Computed values

Mo<sub>2</sub>GaC MAX phase, Sn-for-Mo substitution, 1/16 substitution
functional: DFT-HSE06
D(E) averaged from about 0.4 eV below to about 0.4 eV above E<sub>F</sub>: 0.450 states/eV per atom

Ca2Au4AgAl3 in C222, In substituting for Au (site 2 of 3), 1 in 12
functional: r2SCAN+SOC
D(E) averaged from about 0.4 eV below to about 0.4 eV above E<sub>F</sub>: 0.392 states/eV per atom

La<sub>2</sub>Ru<sub>2</sub>Ga in C2/c
functional: DFT-r2SCAN
D(E) averaged from about 0.4 eV below to about 0.4 eV above E<sub>F</sub>: 0.564 states/eV per atom
Hill-averaged shear modulus G<sub>H</sub>: 26.42 GPa
isotropic Young's modulus in the Voigt–Reuss–Hill (VRH) scheme: 71.74 GPa
Hill-averaged Poisson ratio: 0.358
v<sub>L</sub> (polycrystal): 3.797 km/s
polycrystalline shear wave velocity: 1.787 km/s

Ti<sub>4</sub>Co<sub>7</sub>Ge<sub>6</sub> in Im-3m
functional: DFT-PBEsol
D(E) averaged from about 0.4 eV below to about 0.4 eV above E<sub>F</sub>: 0.767 states/eV per atom

K<sub>2</sub>N<sub>2</sub>F in P-1, P-for-N substitution, 1/14 substitution
functional: DFT-PBEsol
D(E) averaged from about 0.4 eV below to about 0.4 eV above E<sub>F</sub>: 0.363 states/eV per atom

RhNi<sub>3</sub>Ag<sub>2</sub> in P1
functional: HSE12s
remark: doubtful: the cells may differ in a second way, such as a distortion that only some of them made, so their differences needn't come from the stated change
D(E) averaged from about 0.4 eV below to about 0.4 eV above E<sub>F</sub>: 0.253 states/eV per atom
spin polarisation near the Fermi level: -13.79 %
largest single-site spin moment (m<sub>max</sub>): 1.059 Bohr magnetons

Sc<sub>6</sub>ZnIn in P4/mmm, neutral vacant In site, supercell size: 32 atoms
functional: GAM
D(E) averaged from about 0.4 eV below to about 0.4 eV above E<sub>F</sub>: 1.501 states/eV per atom

AuNiBi in F-43m, neutral antisite Au on the Bi sublattice, supercell size: 24 atoms
functional: OFR2
D(E) averaged from about 0.4 eV below to about 0.4 eV above E<sub>F</sub>: 0.614 states/eV per atom

CaPt<sub>4</sub>Si<sub>2</sub> in P4<sub>2</sub>/mnm, Hf-for-Ca substitution, 1/4 substitution
functional: DFT-r2SCAN
D(E) averaged from about 0.4 eV below to about 0.4 eV above E<sub>F</sub>: 0.406 states/eV per atom

Ba<sub>3</sub>Ge<sub>2</sub>Si<sub>2</sub> in Immm, As-for-Si substitution, 1/10 substitution
functional: N12
D(E) averaged from about 0.4 eV below to about 0.4 eV above E<sub>F</sub>: 0.599 states/eV per atom

A15 Mo<sub>3</sub>Pt, Au-for-Pt substitution, 1/8 substitution
functional: vdW-DF-cx
D(E) averaged from about 0.4 eV below to about 0.4 eV above E<sub>F</sub>: 0.993 states/eV per atom

TiRhAs in Pnma, Mn substituting for Ti, 1 in 8
functional: DFT-r2SCAN
D(E) averaged from about 0.4 eV below to about 0.4 eV above E<sub>F</sub>: 0.489 states/eV per atom
spin polarisation near the Fermi level: 9.38 %
total magnetization of the cell: 3.431 Bohr magnetons
largest single-site spin moment (m<sub>max</sub>): 4.035 Bohr magnetons

Yb<sub>2</sub>Ni<sub>12</sub>P<sub>7</sub> in P-6, Se-for-P substitution (3-fold site), 1/14 substitution
functional: DFT-r2SCAN
remark: doubtful: the average over energy may be far from the value at the Fermi level itself, and can even change the other way
D(E) averaged from about 0.4 eV below to about 0.4 eV above E<sub>F</sub>: 1.174 states/eV per atom

YTaN<sub>2</sub> in Pnma, Bi-for-Y substitution, 1/8 substitution
functional: DFT-r2SCAN
D(E) averaged from about 0.4 eV below to about 0.4 eV above E<sub>F</sub>: 0.200 states/eV per atom

MgTi2O4 in I41/amd
functional: PBEsol+U
D(E) averaged from about 0.4 eV below to about 0.4 eV above E<sub>F</sub>: 0.544 states/eV per atom

LaAg<sub>4</sub>Zn<sub>8</sub> in C2/m, neutral vacant Zn site (site 4 of 4), supercell size: 26 atoms
functional: BEEF-vdW
D(E) averaged from about 0.4 eV below to about 0.4 eV above E<sub>F</sub>: 0.420 states/eV per atom

RhPt8Al2 in C2/m
functional: r2SCAN+SOC
D(E) averaged from about 0.4 eV below to about 0.4 eV above E<sub>F</sub>: 0.773 states/eV per atom

NbB<sub>2</sub> in P-3m1, Si-for-Nb substitution, 1/18 substitution
functional: DFT-r2SCAN
D(E) averaged from about 0.4 eV below to about 0.4 eV above E<sub>F</sub>: 0.320 states/eV per atom

Sc6Pd2GaSn3 in I4mm
functional: DFT-PBEsol
D(E) averaged from about 0.4 eV below to about 0.4 eV above E<sub>F</sub>: 0.798 states/eV per atom
Hill-averaged shear modulus G<sub>H</sub>: 30.29 GPa
isotropic Young's modulus in the Voigt–Reuss–Hill (VRH) scheme: 81.21 GPa
maximum zone-centre phonon frequency ω<sub>max</sub> of the modelled cell: 246.7 cm^-1
mixing enthalpy with respect to P4/mmm Sc<sub>3</sub>PdGa<sub>2</sub> and P4/mmm Sc<sub>3</sub>PdSn<sub>2</sub>: 11.52 meV atom⁻¹
Hill-averaged Poisson ratio: 0.341

Au<sub>3</sub>Cu in Pm-3m
functional: DFT (LDA)
D(E) averaged from about 0.4 eV below to about 0.4 eV above E<sub>F</sub>: 0.283 states/eV per atom

Ti<sub>4</sub>CrGa<sub>3</sub> in I4/mmm
functional: DFT-HSE06
D(E) averaged from about 0.4 eV below to about 0.4 eV above E<sub>F</sub>: 0.522 states/eV per atom

Mg<sub>14</sub>YSc in P4/mmm
functional: DFT (LDA)
D(E) averaged from about 0.4 eV below to about 0.4 eV above E<sub>F</sub>: 0.465 states/eV per atom

ScIrPtZn in F-43m
functional: OFR2
D(E) averaged from about 0.4 eV below to about 0.4 eV above E<sub>F</sub>: 0.369 states/eV per atom

MgScNiCu in F-43m
functional: MGGAC
D(E) averaged from about 0.4 eV below to about 0.4 eV above E<sub>F</sub>: 0.630 states/eV per atom

MoPt<sub>6</sub>Pd in P4/mmm, Ga-for-Pt substitution (next to 4 Pd and 8 Pt), 1/24 substitution
functional: vdW-DF3-opt1
D(E) averaged from about 0.4 eV below to about 0.4 eV above E<sub>F</sub>: 0.921 states/eV per atom

ZrIrSn in P-62c, Cd-for-Sn substitution, 1/12 substitution
functional: DFT-HSE06
D(E) averaged from about 0.4 eV below to about 0.4 eV above E<sub>F</sub>: 0.273 states/eV per atom

Ni<sub>6</sub>ZnGa<sub>8</sub> in R-3, neutral vacant Ga site (6-fold site), supercell size: 30 atoms
functional: DFT-r2SCAN
D(E) averaged from about 0.4 eV below to about 0.4 eV above E<sub>F</sub>: 0.402 states/eV per atom

BaCa2LaAg4 in R-3m
functional: DFT-r2SCAN
D(E) averaged from about 0.4 eV below to about 0.4 eV above E<sub>F</sub>: 0.683 states/eV per atom

La<sub>2</sub>Zn<sub>2</sub>Al<sub>3</sub> in Cmcm, Y-for-La substitution (12-fold site), 12.5% Y substitution
functional: DFT-r2SCAN
D(E) averaged from about 0.4 eV below to about 0.4 eV above E<sub>F</sub>: 0.488 states/eV per atom

Ru<sub>2</sub>Ni<sub>3</sub>Si<sub>5</sub> in Cmmm
functional: DFT-PBEsol
D(E) averaged from about 0.4 eV below to about 0.4 eV above E<sub>F</sub>: 0.361 states/eV per atom
maximum zone-centre phonon frequency ω<sub>max</sub> of the modelled cell: 380.9 cm^-1

Sc<sub>3</sub>AgIn<sub>2</sub> in P-3m1, Zn-for-Ag substitution, 1/6 substitution
functional: DFT-HSE06
D(E) averaged from about 0.4 eV below to about 0.4 eV above E<sub>F</sub>: 0.526 states/eV per atom

TaNbMoP3 in P3m1
functional: SCAN
D(E) averaged from about 0.4 eV below to about 0.4 eV above E<sub>F</sub>: 0.343 states/eV per atom